{"compound": "bismuth arsenide", "space_group": "R-3m", "method": "r2SCAN+rVV10", "density [g/cm³]": 8.20, "energy above competing phases [meV/atom]": 71, "cohesive energy [eV/atom]": 2.78, "states at Fermi level [per eV per atom]": 0.08}
{"compound": "ScTm3S6", "space_group": "F222", "method": "GW (G₀W₀@r2SCAN)", "remark": "4f levels left out", "calculated band gap [eV]": 3.1}
{"compound": "ZnCoFe2V2O10", "space_group": "Pmn21", "method": "r²SCAN", "bulk modulus [GPa]": 118}
{"compound": "ZrSr3Se5", "space_group": "C2/m", "method": "PET-MAD, harmonic, on a structure that the potential relaxed and DFT didn't", "lowest optical phonon at Γ (negative if imaginary) by a learned potential [cm⁻¹]": 22, "highest phonon at Γ without the LO shift by a learned potential [cm⁻¹]": 217, "lowest phonon among the waves that double the cell (negative if imaginary) by a learned potential [cm⁻¹]": 11, "most imaginary phonon (negative, or 0 if there is none) by a learned potential [cm⁻¹]": 0, "top of the phonon spectrum by a learned potential [cm⁻¹]": 220, "mean phonon frequency by a learned potential [cm⁻¹]": 125}
{"compound": "Ir2Ag2O5", "space_group": "R-3m", "method": "r²SCAN", "formation energy [eV per atom]": -0.4}
{"compound": "Rh5CoZr2", "space_group": "P4/mmm", "method": "r²SCAN", "largest atomic moment [μB]": 1.93, "magnetisation [T]": 0.00, "size of the spin polarisation at Fermi level [%]": 0.00, "lead of parallel spins over the best other order [meV per magnetic atom]": -45}
{"compound": "Hf2NbO6", "space_group": "P21/c", "method": "r²SCAN", "calculated band gap [eV]": 0.7}
{"compound": "Al2Ga5Mn9", "space_group": "P4/mmm", "method": "r²SCAN", "bulk modulus [GPa]": 83}